First-principles data

## orthorhombic Ga<sub>2</sub>GeV<sub>12</sub>S<sub>24</sub> in Imm2
r²SCAN results
elastic constant (C11): 137 GPa
elastic constant (C12): 29.2 GPa
elastic constant (C13): 41.4 GPa
elastic constant (C22): 148 GPa
elastic constant (C23): 46.5 GPa
elastic constant (C33): 127 GPa

## Na3In(PO4)2 in C2/m
r²SCAN results
elastic constant (C44): 32.1 GPa
elastic constant (C55): 48.5 GPa
elastic constant (C66): 38.7 GPa
elastic constant (C15): 5.4 GPa
elastic constant (C25): 9.8 GPa
elastic constant (C35): 6.2 GPa

## tetragonal BiNiO<sub>4</sub> in I4<sub>1</sub>md
r2SCAN+U results
elastic constant (C11): 274 GPa
elastic constant (C12): 6.2 GPa
elastic constant (C13): 119 GPa
elastic constant (C33): 351 GPa
elastic constant (C44): 72.4 GPa
elastic constant (C66): 12.2 GPa

## orthorhombic Sr<sub>3</sub>CuFe<sub>2</sub>O<sub>8</sub> in Pmm2
r2SCAN+U results
elastic constant (C44): 41.4 GPa
elastic constant (C55): 90.9 GPa
elastic constant (C66): 101 GPa